First-principles data

Task: estimate the r2SCAN result for Ca2Sn2O5Te (I422) (at 2 GPa).
Answer: a-axis lattice constant 5.680 Å, c lattice constant 9.546 Å, density 5.664 g/cm³, mean nearest-neighbour (NN) spacing 2.298 Å and mean Ca-site bond distance (CN = 8) 2.813 Å